Computed values

Compound  Space group  System  Method  Remark  Result
Mg₂SSe  I4̄m2  neutral Mgᵢ, relative to the pure elements, supercell of 32 atoms  DFT (PBE)  -  energy of formation 3.36 eV
Pt₄S₃Se₃Te₂  Pm  -  PBE+D3(BJ)  -  D(E) averaged from about 0.4 eV below to about 0.4 eV above EF 0.248 states/eV per atom
Li₂Mo₆P₃Cl₃  Pm  2D form, 2 monolayers  PBE+D3(BJ)  -  mean nearest-neighbour (NN) spacing 2.504 angstrom; thickness excluding van der Waals radii 12.84 angstrom; average layer-to-layer distance 7.012 angstrom
CuInTe2  I-42d  (110) surface, 6.7 Å film  SevenNet-l3i5 (machine-learned potential)  -  surface energy σ 0.22 J/m2
Zr2Se3S  Cm  -  PBE+D3(BJ)  -  atomic volume 23.6 Å³/atom
FeCoTi2  Fm-3m  -  DFT (r2SCAN)  doubtful  K0 151 GPa
titanium monosilicide  Cmmm  -  DFT (LDA)  -  D(E) averaged from about 0.4 eV below to about 0.4 eV above EF 0.593 states/eV per atom
PtCu₂Al₂  C2/m  -  PET-OMat-S (machine-learned potential)  without LO-TO splitting  maximum zone-center phonon frequency (no LO-TO splitting) 309 cm-1